Calculated properties

strontium cadmium oxide Sr2CdO3 [No. 139]
functional: r2SCAN meta-GGA
formation energy per atom: -2.41 eV/atom

Ir-Pd compound IrPd [No. 141]
functional: HSE06 hybrid DFT
formation energy per atom: 0.15 eV/atom

Au2HPSe4 [No. 1]
functional: r2SCAN meta-GGA
formation energy per atom: -0.04 eV/atom

ordered MgS0.25Se0.75 [No. 31]
functional: r2SCAN meta-GGA
formation energy per atom: -1.52 eV/atom

ZrBi3CuNa2S8 [No. 12]
functional: PET-OMat-S (machine-learned potential)
formation energy per atom: -0.73 eV/atom

Ca2RuPtO6 [C2/m]
functional: r2SCAN meta-GGA
formation energy per atom: -1.96 eV/atom

c-Zr3N4 [I-43d]
functional: DFT-LDA
formation energy per atom: -1.96 eV/atom

Ta-Nb compound Ta5Nb4 [No. 69]
functional: r2SCAN meta-GGA
formation energy per atom: 0.00 eV/atom